DFT results

In2B5AlN8 (space group P3m1) by PW91 => density of states within about 0.4 eV of the Fermi energy 0.065 states/eV per atom
rubidium graphite (RbC8) (space group Fddd), under 4 GPa by GGA-PBE (remark: doubtful) => density of states within about 0.4 eV of the Fermi energy 0.179 states/eV per atom